First-principles data

DFT-r2SCAN gives an O atom (bonded to 3 In and 1 Zn; 3.63 Å from the defect) at interstitial H (charge -1; as H on metal; nearest metals Zn at 1.6 Å, Ga at 1.9 Å, Zn at 2.7 Å, Zn at 3.0 Å and Zn at 3.6 Å) in amorphous InGaZnO4 (a-InGaZnO4) (remark: such values missed their lab check; a learned potential made the glass; usually not the lowest form at this charge) a nuclear quadrupole coupling constant C_Q of ¹⁷O of 2.04 MHz and a quadrupolar asymmetry parameter ηQ of 0.64.